DFT-PBEsol gives Sc4GeBiTe2 in P2/m a V/N of 23.9 Å³ per atom. DFT-PBEsol predicts that BaGa2Te4 in Cccm has a me* of 0.22 m₀. DFT-r2SCAN gives the point defect Sb_Mo in ordered W0.5Mo0.5O2 in C2/m (site fraction 1/6) a density of electronic states g(E) within roughly 0.4 eV on either side of the Fermi level of 0.302 states/eV per atom. DFT-PBEsol predicts that CoAs2O6(11-20) in P-31m (slab thickness = 9.6 Å) (remark: not the ground state) has a theoretical band gap of 0.26 eV.